beta-gallia, W-for-Ga substitution, charge +1, spin 1, on the Ga site with 6 O at a mean 2.00 Å, about C1 symmetry, nucleus: Ga with 6 O at 1.91 to 2.14 Å, 3.16 Å from the atom with the most spin by r²SCAN on HSE06 geometries (remark: the isotropic part lacks core polarization; in a test radical the isotropic part was over 25% off the all-electron value) => gallium-69 contact hyperfine constant 95.3 MHz, dipolar hyperfine coupling T(⁶⁹Ga) (A∥ = A_iso + 2T) 1.30 MHz
wurtzite GaN in P63mc, Sn on Ga's site next to a vacancy of Ga, charge 0, spin 1, about Cs symmetry, nucleus: Ga with 4 N at 1.92 to 1.95 Å, 1.93 Å from the atom with the most spin, mean of 2 alike by HSE06 (remark: the isotropic part lacks core polarization) => gallium-69 contact hyperfine constant -49.1 MHz, dipolar hyperfine coupling T(⁶⁹Ga) (A∥ = A_iso + 2T) 1.68 MHz
gallium(III) arsenide (GaAs), Te-for-As substitution adjacent to a Ga antisite on the As site, charge 0, spin 1/2, about Cs symmetry, nucleus: Ga with 4 As at 2.46 Å, 6.18 Å from the atom with the most spin by r²SCAN on HSE06 geometries (remark: the isotropic part lacks core polarization; in a test radical the isotropic part was over 25% off the all-electron value) => gallium-69 contact hyperfine constant 42.4 MHz, dipolar hyperfine coupling T(⁶⁹Ga) (A∥ = A_iso + 2T) 7.62 MHz
gallium(III) phosphide (GaP), Hf-for-Ga substitution, charge -1, spin 1, about C3v symmetry, nucleus: Ga with 4 P at 2.34 to 2.37 Å, 3.89 Å from the atom with the most spin, mean of 6 alike by PBEsol on HSE06 geometries (remark: the isotropic part lacks core polarization) => gallium-69 contact hyperfine constant 148 MHz, dipolar hyperfine coupling T(⁶⁹Ga) (A∥ = A_iso + 2T) 1.79 MHz